DFT results

compound  symmetry  theory  calculated bandgap [eV]
MgGaCl3  R-3c  DFT-HSE06  4.86
GeAs2Se5  P21/c, monoclinic  r2SCAN+rVV10  1.76